DFT results

1. amorphous In2O3 (a-In2O3), O atom (neighbours In at 2.17 Å (which has 5 O), In at 2.22 Å (5 O), In at 2.28 Å (4 O), In at 2.32 Å (6 O); 3.64 Å from the defect) at an O vacancy (charge 0; the missing O was bonded to 3 In; nearest metals In at 1.5 Å, In at 1.8 Å, In at 3.0 Å, In at 3.6 Å and In at 3.7 Å): r²SCAN with a full core hole (remark: such values missed their lab check; a learned potential made the glass) O K-edge XAS onset shift vs. the same atom in the defect-free structure -0.33 eV, shift in the center of gravity of the O K-edge absorption relative to the same atom without the defect -0.16 eV
2. mixed adlayer of H2S, SH and H on sphalerite-structure ZnS(110), formed by adsorbing one molecule per top-layer Zn and dissociating a third of the molecules, band of the torsion of SH2 bonded to Zn (2 modes per cell), cell covering 1.2 square nanometres: DFT-PBEsol (remark: not checked against measurements) infrared intensity per cell for polarization perpendicular to the surface 3.8 km/mol
3. Si(100)-(2×1):H with one H per dimer atom, etch step (*Si)2(*SiH)SiH + H2O2(g) → (*Si)2SiH(OH) + *SiH(OH) (H2O2 breaking the Si-Si dimer bond; biaxially strained by +2%), computational cell spanning 1.23 nm² in the surface plane: HSE06-D3(BJ)//r²SCAN+rVV10 (remark: its k-points omit Γ, so the gap may be too wide) calculated Eg of the thin slab before reaction, surface states included 2.08 eV, slab valence band maximum (VBM) including surface states, relative to vacuum, before reaction -5.68 eV, pre-reaction lowest unoccupied energy level of the slab with respect to vacuum -3.60 eV, calculated post-step slab gap (thin slab, incl. surface states, free of gaseous products) 2.08 eV, highest occupied orbital energy ε_HOMO of the slab relative to E_vac (post-step, any volatile product removed) -5.58 eV, vacuum-referenced energy of the slab's lowest unoccupied state after reaction and desorption of any volatile product -3.51 eV
4. clean Pd(111) surface after uptake of 7.6 H atoms/nm², reaction 1/2 H2(g) → H(surface), simulation cell with a 0.79 nm² cross-section parallel to the surface: rev-vdW-DF2//r²SCAN+rVV10 (remark: r2SCAN+rVV10 missed its lab check; its electronic state is in doubt; r2SCAN+rVV10's magnetism here may be an artefact) ΔEr averaged over coverage from 0 to this value -0.52 eV, average ΔE of reaction over the coverage range from 5.1 per nm² to the present coverage -0.48 eV